Within HSE06 on r2SCAN geometries, an O atom (bonded to 1 In, 1 Ga and 1 Zn at 1.84 to 2.14 Å) in InGaZnO4 in the amorphous state (defect-free, quenched sample 5) (remark: such values missed their lab check; a learned potential made the glass) is found to have an oxygen-17 quadrupolar coupling C_Q of 3.93 MHz.